Calculated properties

At the r2SCAN on r2SCAN+rVV10 geometries level, a surface Ti atom (bonded to 8 Si, and to In of the adsorbate; 0.1 Å below the adsorbate-free surface's top heavy atom) beside reacted InMe3 (split into C2H6In (on Si and Ti) and CH3 (on Si)) on bare C54-TiSi2(001) (coverage 0.64 per nm²) (remark: the thin slab distorts; the surface is metastable, as it has a lower form; other products may be lower) shows an initial-state Bader charge of Ti (no core hole) of 1.21 e and a QTAIM charge of Ti in the presence of the core hole, including the hole's charge of 0.80 e.